DFT-r2SCAN gives Ga1 In2 Pd1 Pt2 Zr3 (Amm2) an absolute value of eQV_zz/h at the indium nucleus of 90.2 MHz, a highest NQR transition frequency for In of 13.7 MHz, a principal component of the electric field gradient at the gallium site of 1.70 ×10²¹ V/m², a Ga quadrupolar asymmetry parameter ηQ of 0.45, an absolute value of eQV_zz/h at the gallium nucleus of 7.04 MHz and a highest NQR transition frequency for Ga of 3.63 MHz.
r²SCAN+U gives Ga1 O5 Sr1 U1 (C2/c) an absolute value of eQV_zz/h at the gallium nucleus of 12.5 MHz and a highest NQR transition frequency for Ga of 6.41 MHz.
r²SCAN+rVV10 gives Br4 Cs1 Nb1 S1 (C2) an absolute value of eQV_zz/h at the niobium nucleus of 23.6 MHz, a highest NQR transition frequency for Nb of 3.71 MHz, a principal component of the electric field gradient at the sulfur site of -3.12 ×10²¹ V/m², a S quadrupolar asymmetry parameter ηQ of 0.32, an absolute value of eQV_zz/h at the sulfur nucleus of 5.23 MHz and a highest NQR transition frequency for S of 2.66 MHz.
r²SCAN+rVV10 predicts that P2 Sb1 Sr4 (I-42d) has an absolute value of eQV_zz/h at the antimony nucleus of 69.5 MHz, a highest NQR transition frequency for Sb of 20.9 MHz, a principal component of the electric field gradient at the phosphorus site of -2.31 ×10²¹ V/m² and a P quadrupolar asymmetry parameter ηQ of 0.43.
DFT-r2SCAN predicts that RbCrUO6(OH)·H2O (P2_1/c) has an absolute value of eQV_zz/h at the chromium nucleus of 5.00 MHz, a highest NQR transition frequency for Cr of 2.81 MHz, a principal component of the electric field gradient at the uranium site of 99.3 ×10²¹ V/m² and a U quadrupolar asymmetry parameter ηQ of 0.13.
DFT-r2SCAN gives As1 Ti1 V1 (Pnma) an absolute value of eQV_zz/h at the vanadium nucleus of 4.15 MHz, a highest NQR transition frequency for V of 0.878 MHz, a principal component of the electric field gradient at the arsenic site of 3.66 ×10²¹ V/m², an As quadrupolar asymmetry parameter ηQ of 0.16, an absolute value of eQV_zz/h at the arsenic nucleus of 27.5 MHz and a highest NQR transition frequency for As of 13.8 MHz.
DFT-r2SCAN gives Ge1 La6 Zn1 (I4/mmm) an absolute value of eQV_zz/h at the germanium nucleus of 6.39 MHz and a highest NQR transition frequency for Ge of 1.07 MHz.
DFT-r2SCAN predicts that WFeNi2 (I4/mmm) has an absolute value of eQV_zz/h at the nickel nucleus of 5.71 MHz and a highest NQR transition frequency for Ni of 2.85 MHz.
r²SCAN+rVV10 gives Br2 Cl1 Na3 (Immm) an absolute value of eQV_zz/h at the chlorine nucleus of 1.29 MHz and a highest NQR transition frequency for Cl of 0.695 MHz.
DFT-r2SCAN gives Be2 H2 K1 P1 (Cmcm) an absolute value of eQV_zz/h at the hydrogen nucleus of 0.047 MHz and a highest NQR transition frequency for H of 0.040 MHz.
r²SCAN+rVV10 predicts that Pd1 Te3 Zr1 (P2_1/m) has an absolute value of eQV_zz/h at the zirconium nucleus of 5.74 MHz and a highest NQR transition frequency for Zr of 1.63 MHz.
r²SCAN+rVV10 gives I1 O3 Sc1 Sr2 (P4/nmm) an absolute value of eQV_zz/h at the iodine nucleus of 97.6 MHz and a highest NQR transition frequency for I of 29.3 MHz.